Calculated properties

monoclinic Au3SrBa4 [Cc, no. 9] by r2SCAN → DOS(E_F) 0.65 per eV per atom
orthorhombic AlTaB [Cmcm, no. 63] by r2SCAN → avg. Bader vol. (Ta) 15.3 Å³, avg. Bader vol. (Al) 12.0 Å³, avg. Bader vol. (B) 10.0 Å³
monoclinic HgBiO2Br [P2_1/m, no. 11] by r2SCAN+rVV10 → valence band DOS mass 2.5 m0, effective density of states at the valence band edge at 300 K 1e+20 cm^-3, energy spacing of the two uppermost valence bands 0.36 eV
rhombohedral Al2Zn15Y2 [R-3m, no. 166] by r2SCAN → intensity reflection coefficient at 450 nm 70 %, intensity reflection coefficient at 550 nm 64 %, intensity reflection coefficient at 633 nm 64 %, intensity reflection coefficient at 650 nm 64 %